DFT results

1. Ca₅GaGe₂ (space group I4/mcm), substitutional Sb on the Ge site, on 1 of 8 sublattice sites: r2SCAN+SOC electronic density of states near the Fermi level (within about 0.4 eV) 0.557 states/eV per atom
2. Li5Tl2 (space group R-3m): PBEsol electronic density of states near the Fermi level (within about 0.4 eV) 0.350 states/eV per atom
3. ordered Sn₀.₅Ge₁.₅C₃ (space group R3m): HSE06 electronic density of states near the Fermi level (within about 0.4 eV) 0.132 states/eV per atom
4. Nb₉Mo₇ (space group Pm-3m), substitutional vanadium on the Nb site (next to 7 Mo and 1 Nb), on 1 of 18 sublattice sites: HISS electronic density of states near the Fermi level (within about 0.4 eV) 0.662 states/eV per atom